Calculated properties

We ran r2SCAN meta-GGA on ZnAl2SnP4 (#82) and found that its D_calc is 3.49 g/cm^3, its energy relative to the most stable decomposition products is 2 meV/atom and its E_coh is 3.69 eV per atom. When Y15Al4N12 (P63/m) is calculated with r2SCAN meta-GGA, the D_calc is 5.21 g/cm^3, the energy relative to the most stable decomposition products is 66 meV/atom, the E_coh is 5.89 eV per atom and the DOS at the Fermi level is 0.17 per eV per atom. When W3Te4 (#148) is calculated with r2SCAN+rVV10, the D_calc is 9.81 g/cm^3, the energy relative to the most stable decomposition products is 43 meV/atom, the E_coh is 5.08 eV per atom and the DOS at the Fermi level is 0.33 per eV per atom. When Cd2BeSiO4 (#121) is calculated with DFT (PBEsol), the D_calc is 5.75 g/cm^3, the energy relative to the most stable decomposition products is 290 meV/atom and the DOS at the Fermi level is 0.17 per eV per atom. We ran r2SCAN meta-GGA on Mg4Ir6AuAs6 (#229) and found that its D_calc is 11.20 g/cm^3, its E_coh is 4.52 eV per atom and its DOS at the Fermi level is 0.389 per eV per atom. We ran r2SCAN+rVV10 on Cs2CaO2 (Ibam) and found that its D_calc is 4.67 g/cm^3, its energy relative to the most stable decomposition products is 95 meV/atom and its E_coh is 3.83 eV per atom. We ran r2SCAN+rVV10 on Cs2NaAsO3 (#198) and found that its D_calc is 4.04 g/cm^3, its energy relative to the most stable decomposition products is 50 meV/atom and its E_coh is 3.74 eV per atom. When Pt3CuAg2 (#164) is calculated with r2SCAN meta-GGA, the D_calc is 15.72 g/cm^3, the energy relative to the most stable decomposition products is 4 meV/atom, the E_coh is 4.56 eV per atom and the DOS at the Fermi level is 0.39 per eV per atom. When BaNbO3 (#63) is calculated with r2SCAN+rVV10, the D_calc is 6.66 g/cm^3, the energy relative to the most stable decomposition products is 42 meV/atom, the E_coh is 6.66 eV per atom and the DOS at the Fermi level is 0.24 per eV per atom. When Nb18N19 (C2) is calculated with r2SCAN meta-GGA, the D_calc is 7.88 g/cm^3, the energy relative to the most stable decomposition products is 59 meV/atom, the E_coh is 6.86 eV per atom and the DOS at the Fermi level is 0.13 per eV per atom. We ran r2SCAN meta-GGA on Ni4TlPb4Bi8 (#4) and found that its D_calc is 9.91 g/cm^3, its energy relative to the most stable decomposition products is 49 meV/atom, its E_coh is 2.94 eV per atom and its DOS at the Fermi level is 0.43 per eV per atom. We ran r2SCAN meta-GGA on TlPa7O19 (P-6c2) and found that its D_calc is 8.45 g/cm^3, its energy relative to the most stable decomposition products is 66 meV/atom and its E_coh is 7.23 eV per atom.